{"compound": "CaAgAl₃", "space_group": "I4mm, no. 107", "method": "PBEsol", "mean atomic volume [Å3/atom]": 20.2}
{"compound": "LaPdCuSn₂", "space_group": "P2₁/m, no. 11", "system": "(010) facet, 13.4 Å film", "method": "HSE06", "DOS within ~0.2 eV of EF [states/eV per atom]": 0.441}